When the O-transfer step from adsorbed MoO(CH3)Cl2 to the Mo(110) surface, MoO(CH3)Cl2* → Mo(CH3)Cl2* + O* is calculated with harmonic transition-state theory on r2SCAN+rVV10//rev-vdW-DF2 (remark: the same calculation in rev-vdW-DF2 missed its lab check on barriers; a bond is so stretched that an adsorbate may be little more than its pieces; an earlier saddle may be higher; further bonds break past the saddle), the log10 of the rate constant of the forward reaction in s⁻¹ at 200 °C is 12.9, the log10 of the rate constant of the forward reaction in s⁻¹ at 300 °C is 12.9 and the log10 of the rate constant of the forward reaction in s⁻¹ at 400 °C is 13.0. We ran harmonic transition-state theory on RPBE//rev-vdW-DF2 on the reaction H2O* + O* → 2 OH* on Si-terminated hexagonal MoSi2(10-11) and found that its log10(k_f/s⁻¹) at 200 °C, per site at unit coverages is 10.0, its log10(k_f/s⁻¹) at 300 °C, per site at unit coverages is 10.4, its log10(k_f/s⁻¹) at 400 °C, per site at unit coverages is 10.6 and its lg(k_rev/s⁻¹) at 300 °C, site-normalised, unit coverages is 5.3. When the elementary step CNH2* + * → NH2* + C* on Ru(0001) is calculated with harmonic transition-state theory on r2SCAN+rVV10//rev-vdW-DF2 (remark: the same calculation in rev-vdW-DF2 missed its lab check on barriers), the log10 of the rate constant of the forward reaction in s⁻¹ at 200 °C is -0.8, the log10 of the rate constant of the forward reaction in s⁻¹ at 300 °C is 1.7, the log10 of the rate constant of the forward reaction in s⁻¹ at 400 °C is 3.5 and the lg(k_rev/s⁻¹) at 300 °C, site-normalised, unit coverages is -0.3. When the dissociation of MoO2(NH3)Cl2* into MoO2Cl2* and NH3* on Mo/N-terminated β-Mo2N(001) is calculated with harmonic transition-state theory on optB88-vdW//rev-vdW-DF2 (remark: the same calculation in rev-vdW-DF2 missed its lab check on barriers), the log10 of the rate constant of the forward reaction in s⁻¹ at 200 °C is 5.0, the log10 of the rate constant of the forward reaction in s⁻¹ at 300 °C is 6.5 and the log10 of the rate constant of the forward reaction in s⁻¹ at 400 °C is 7.6. When the H-transfer step from adsorbed CH2CO to the W(110) surface, CH2CO* → CHCO* + H* is calculated with harmonic transition-state theory on RPBE//rev-vdW-DF2, the log10 of the rate constant of the forward reaction in s⁻¹ at 200 °C is 9.3, the log10 of the rate constant of the forward reaction in s⁻¹ at 300 °C is 10.0, the log10 of the rate constant of the forward reaction in s⁻¹ at 400 °C is 10.5, the lg(k_rev/s⁻¹) at 300 °C, site-normalised, unit coverages is 2.2 and the log10 of the probability of reaction per surface impingement from the gas at 300 °C is 0.0. We ran harmonic transition-state theory on optB88-vdW//rev-vdW-DF2 on CH2CO* → CH2* + CO* on Ni(111) (remark: the same calculation in rev-vdW-DF2 missed its lab check on barriers) and found that its log10 of the rate constant of the forward reaction in s⁻¹ at 200 °C is 10.2, its log10 of the rate constant of the forward reaction in s⁻¹ at 300 °C is 10.7, its log10 of the rate constant of the forward reaction in s⁻¹ at 400 °C is 11.1, its lg(k_rev/s⁻¹) at 300 °C, site-normalised, unit coverages is 2.1 and its log10 of the probability of reaction per surface impingement from the gas at 300 °C is 0.0. When the cyclo[CH2CHCHCHCHCH](ad) → CH2CHCHCHCHCH(ad) isomerization at the Cu(111) surface is calculated with harmonic transition-state theory on RPBE//rev-vdW-DF2, the log10 of the rate constant of the forward reaction in s⁻¹ at 200 °C is -6.3, the log10 of the rate constant of the forward reaction in s⁻¹ at 300 °C is -2.9, the log10 of the rate constant of the forward reaction in s⁻¹ at 400 °C is -0.5 and the base-10 logarithm of the reverse reaction rate constant in s⁻¹ at 300 °C is 3.5. We ran harmonic transition-state theory on r2SCAN+rVV10//rev-vdW-DF2 on the dissociation of adsorbed SiHI3 into adsorbed SiHI2 and I on the Co/Si-terminated CoSi(100) surface (remark: the same calculation in rev-vdW-DF2 missed its lab check on barriers; an adsorbate has partly split; the barrier may be too low, as DFT didn't follow the whole path; it probably has a faster way to split; the slab's lower magnetic state isn't used) and found that its log10 of the rate constant of the forward reaction in s⁻¹ at 200 °C is 9.6, its log10 of the rate constant of the forward reaction in s⁻¹ at 300 °C is 10.1 and its log10 of the rate constant of the forward reaction in s⁻¹ at 400 °C is 10.4. When the reaction Al(CH3CH(CH3)O)(CH3)* → Al(CH3)* + CH3CH(CH3)O* on Al-terminated Al3Ti(110) is calculated with harmonic transition-state theory on r2SCAN+rVV10//rev-vdW-DF2 (remark: the same calculation in rev-vdW-DF2 missed its lab check on barriers; the saddle has no imaginary mode on a rigid slab), the log10 of the rate constant of the forward reaction in s⁻¹ at 200 °C is 6.3, the log10 of the rate constant of the forward reaction in s⁻¹ at 300 °C is 7.4, the log10 of the rate constant of the forward reaction in s⁻¹ at 400 °C is 8.1 and the lg(k_rev/s⁻¹) at 300 °C, site-normalised, unit coverages is 10.0. When the reaction SiN(CH3)2* → N(CH3)2* + Si* on Si-terminated PtSi(011) (axes b < a < c) is calculated with harmonic transition-state theory on RPBE//rev-vdW-DF2, the log10 of the rate constant of the forward reaction in s⁻¹ at 200 °C is 11.7, the log10 of the rate constant of the forward reaction in s⁻¹ at 300 °C is 11.9, the log10 of the rate constant of the forward reaction in s⁻¹ at 400 °C is 12.1 and the lg(k_rev/s⁻¹) at 300 °C, site-normalised, unit coverages is 7.5. We ran harmonic transition-state theory on rev-vdW-DF2 on the reaction Ir(MeCp)(cod)* + O* → Ir(MeCp)* + cyclo[CH(O)CH2CH2CHCHCH2CH2CH]* on Ir(111) (cod: 1,5-cyclooctadiene) (remark: this method missed its lab check on barriers; the path may rise further; only an estimate, as no saddle converged) and found that its log10(k_f/s⁻¹) at 200 °C, per site at unit coverages is -6.1, its log10(k_f/s⁻¹) at 300 °C, per site at unit coverages is -2.7, its log10(k_f/s⁻¹) at 400 °C, per site at unit coverages is -0.2 and its lg(k_rev/s⁻¹) at 300 °C, site-normalised, unit coverages is -19.0. We ran harmonic transition-state theory on rev-vdW-DF2 on the surface reaction Rh(CH2CHCH2)(ads) + O(ads) → Rh(CH2CHCH)(ads) + OH(ads) on Rh(211) (remark: this method missed its lab check on barriers) and found that its log10(k_f/s⁻¹) at 200 °C, per site at unit coverages is 0.5, its log10(k_f/s⁻¹) at 300 °C, per site at unit coverages is 2.6, its log10(k_f/s⁻¹) at 400 °C, per site at unit coverages is 4.1 and its lg(k_rev/s⁻¹) at 300 °C, site-normalised, unit coverages is 1.4. When the conversion of cyclo[C(CHCH2)CHCHCHCH]* to cyclo[C(CHCH2)CCHCHCH]* + H* over IrSi(011) (Si-terminated, axes chosen so that b < a < c) is calculated with harmonic transition-state theory on optB88-vdW//rev-vdW-DF2 (remark: the same calculation in rev-vdW-DF2 missed its lab check on barriers), the log10 of the rate constant of the forward reaction in s⁻¹ at 200 °C is 2.7, the log10 of the rate constant of the forward reaction in s⁻¹ at 300 °C is 4.6, the log10 of the rate constant of the forward reaction in s⁻¹ at 400 °C is 5.9 and the lg(k_rev/s⁻¹) at 300 °C, site-normalised, unit coverages is 5.4. When surface decomposition of CH3CH* to CH3C* + H* on the Al termination of Al3Ta(110) is calculated with harmonic transition-state theory on optB88-vdW//rev-vdW-DF2 (remark: the same calculation in rev-vdW-DF2 missed its lab check on barriers), the log10 of the rate constant of the forward reaction in s⁻¹ at 200 °C is 4.4, the log10 of the rate constant of the forward reaction in s⁻¹ at 300 °C is 5.9, the log10 of the rate constant of the forward reaction in s⁻¹ at 400 °C is 7.0 and the lg(k_rev/s⁻¹) at 300 °C, site-normalised, unit coverages is 10.1. When the surface reaction CCN_ads → CN_ads + C_ads at the Ni/Si-terminated (111) surface of NiSi is calculated with harmonic transition-state theory on RPBE//rev-vdW-DF2, the log10 of the rate constant of the forward reaction in s⁻¹ at 200 °C is -5.5, the log10 of the rate constant of the forward reaction in s⁻¹ at 300 °C is -2.1 and the log10 of the rate constant of the forward reaction in s⁻¹ at 400 °C is 0.3. When the reaction AlHCl* → AlH* + Cl* on Al-terminated γ-TiAl(110) is calculated with harmonic transition-state theory on optB88-vdW//rev-vdW-DF2 (remark: the same calculation in rev-vdW-DF2 missed its lab check on barriers), the log10 of the rate constant of the forward reaction in s⁻¹ at 200 °C is 10.3, the log10 of the rate constant of the forward reaction in s⁻¹ at 300 °C is 10.8, the log10 of the rate constant of the forward reaction in s⁻¹ at 400 °C is 11.1 and the lg(k_rev/s⁻¹) at 300 °C, site-normalised, unit coverages is 11.9. When the reaction SiFN(CH3)2* → SiN(CH3)2* + F* on Si-terminated NiSi2(111) is calculated with harmonic transition-state theory on optB88-vdW//rev-vdW-DF2 (remark: the same calculation in rev-vdW-DF2 missed its lab check on barriers), the log10 of the rate constant of the forward reaction in s⁻¹ at 200 °C is 4.5, the log10 of the rate constant of the forward reaction in s⁻¹ at 300 °C is 6.2, the log10 of the rate constant of the forward reaction in s⁻¹ at 400 °C is 7.5 and the lg(k_rev/s⁻¹) at 300 °C, site-normalised, unit coverages is 4.4. When the reaction CNH2* → NH2* + C* on Si-terminated TiSi(210) (axes b < c < a) is calculated with harmonic transition-state theory on RPBE//rev-vdW-DF2, the log10 of the rate constant of the forward reaction in s⁻¹ at 200 °C is -3.6, the log10 of the rate constant of the forward reaction in s⁻¹ at 300 °C is -0.5 and the log10 of the rate constant of the forward reaction in s⁻¹ at 400 °C is 1.6. When the dissociation of SiH2N(C(CH3)(NCH(CH3)2))(CH(CH3)2)* into SiHN(C(CH3)(NCH(CH3)2))(CH(CH3)2)* and H* on Ni-terminated δ-Ni2Si(100) (b < a < c setting) is calculated with harmonic transition-state theory on rev-vdW-DF2 (remark: this method missed its lab check on barriers), the log10 of the rate constant of the forward reaction in s⁻¹ at 200 °C is 10.4, the log10 of the rate constant of the forward reaction in s⁻¹ at 300 °C is 10.9, the log10 of the rate constant of the forward reaction in s⁻¹ at 400 °C is 11.2 and the lg(k_rev/s⁻¹) at 300 °C, site-normalised, unit coverages is 11.0. We ran harmonic transition-state theory on RPBE//rev-vdW-DF2 on SiHCl2* -> SiCl2* + H* on RhSi(011) with the MnP structure, Si-terminated, in the b < a < c setting and found that its log10 of the rate constant of the forward reaction in s⁻¹ at 200 °C is 10.3, its log10 of the rate constant of the forward reaction in s⁻¹ at 300 °C is 10.9, its log10 of the rate constant of the forward reaction in s⁻¹ at 400 °C is 11.3 and its lg(k_rev/s⁻¹) at 300 °C, site-normalised, unit coverages is 9.0. We ran harmonic transition-state theory on rev-vdW-DF2 on the reaction TaH(Cp)* → TaH* + (Cp)* on Si-terminated TaSi2(10-12) (remark: this method missed its lab check on barriers) and found that its log10 of the rate constant of the forward reaction in s⁻¹ at 200 °C is -17.0, its log10 of the rate constant of the forward reaction in s⁻¹ at 300 °C is -11.7 and its log10 of the rate constant of the forward reaction in s⁻¹ at 400 °C is -8.0. We ran harmonic transition-state theory on RPBE//rev-vdW-DF2 on the reaction HCO* → CO* + H* on Si-terminated CoSi2(111) and found that its log10 of the rate constant of the forward reaction in s⁻¹ at 200 °C is 5.3, its log10 of the rate constant of the forward reaction in s⁻¹ at 300 °C is 6.8, its log10 of the rate constant of the forward reaction in s⁻¹ at 400 °C is 7.9 and its lg(k_rev/s⁻¹) at 300 °C, site-normalised, unit coverages is -1.1. When the reaction Ti(NH3)Cl4* → Ti(NH2)Cl4* + H* on N/Ti-terminated TiN(100) is calculated with harmonic transition-state theory on optB88-vdW//rev-vdW-DF2 (remark: the same calculation in rev-vdW-DF2 missed its lab check on barriers; a much lower path may exist), the log10 of the rate constant of the forward reaction in s⁻¹ at 200 °C is -5.3, the log10 of the rate constant of the forward reaction in s⁻¹ at 300 °C is -2.3, the log10 of the rate constant of the forward reaction in s⁻¹ at 400 °C is -0.2 and the lg(k_rev/s⁻¹) at 300 °C, site-normalised, unit coverages is 4.0. We ran harmonic transition-state theory on rev-vdW-DF2 on the dissociation of adsorbed COH into adsorbed CO and H on the Al/Sc-terminated Al3Sc(111) surface (remark: this method missed its lab check on barriers) and found that its log10 of the rate constant of the forward reaction in s⁻¹ at 200 °C is 8.8, its log10 of the rate constant of the forward reaction in s⁻¹ at 300 °C is 9.6, its log10 of the rate constant of the forward reaction in s⁻¹ at 400 °C is 10.1 and its lg(k_rev/s⁻¹) at 300 °C, site-normalised, unit coverages is -1.6. We ran harmonic transition-state theory on optB88-vdW//rev-vdW-DF2 on dissociation of adsorbed CF into C* and F* on Co(0001) (remark: the same calculation in rev-vdW-DF2 missed its lab check on barriers) and found that its log10 of the rate constant of the forward reaction in s⁻¹ at 200 °C is 0.7, its log10 of the rate constant of the forward reaction in s⁻¹ at 300 °C is 2.8, its log10 of the rate constant of the forward reaction in s⁻¹ at 400 °C is 4.4 and its lg(k_rev/s⁻¹) at 300 °C, site-normalised, unit coverages is 0.6. When fluorine loss from adsorbed SiHF2 (SiHF2* → SiHF* + F*) on the Si/Ti-terminated C54-TiSi2(131) slab with bulk axes a < b < c is calculated with harmonic transition-state theory on RPBE//rev-vdW-DF2, the log10 of the rate constant of the forward reaction in s⁻¹ at 200 °C is 11.5, the log10 of the rate constant of the forward reaction in s⁻¹ at 300 °C is 11.8, the log10 of the rate constant of the forward reaction in s⁻¹ at 400 °C is 11.9 and the lg(k_rev/s⁻¹) at 300 °C, site-normalised, unit coverages is 7.1. We ran harmonic transition-state theory on RPBE//rev-vdW-DF2 on the reaction Mo(N(CH3)2)* → Mo(CH3NCH2)* + H* on Si-terminated Mo5Si3(110) (remark: the barrier may be too low, as DFT didn't follow the whole path) and found that its log10 of the rate constant of the forward reaction in s⁻¹ at 200 °C is 4.5, its log10 of the rate constant of the forward reaction in s⁻¹ at 300 °C is 5.9, its log10 of the rate constant of the forward reaction in s⁻¹ at 400 °C is 7.0 and its lg(k_rev/s⁻¹) at 300 °C, site-normalised, unit coverages is 12.5. When surface decomposition of SiHCl2* to SiHCl* + Cl* on the Si termination of NbSi2(10-12) is calculated with harmonic transition-state theory on r2SCAN+rVV10//rev-vdW-DF2 (remark: the same calculation in rev-vdW-DF2 missed its lab check on barriers), the log10 of the rate constant of the forward reaction in s⁻¹ at 200 °C is 10.6, the log10 of the rate constant of the forward reaction in s⁻¹ at 300 °C is 10.9, the log10 of the rate constant of the forward reaction in s⁻¹ at 400 °C is 11.1 and the lg(k_rev/s⁻¹) at 300 °C, site-normalised, unit coverages is 4.9. We ran harmonic transition-state theory on rev-vdW-DF2 on Ta(NH2)Cl5* decomposition to TaCl5* and NH2* over the N-terminated (10-11) facet of epsilon-TaN (remark: this method missed its lab check on barriers; further bonds break past the saddle) and found that its log10 of the rate constant of the forward reaction in s⁻¹ at 200 °C is 8.2, its log10 of the rate constant of the forward reaction in s⁻¹ at 300 °C is 9.2, its log10 of the rate constant of the forward reaction in s⁻¹ at 400 °C is 9.9 and its lg(k_rev/s⁻¹) at 300 °C, site-normalised, unit coverages is -12.7.